Calculated properties

Crystal	Symmetry	System	Theory	Result
tungsten diarsenide	#36	uniaxial strain ε = -0.5% along [001]	HSE06 hybrid DFT	near-Fermi-level density of states (DOS, window half-width ≈ 0.2 eV) 0.116 states/eV per atom
C8H6CrS4	#2	-	rVV10	formation energy per atom 0.19 eV atom⁻¹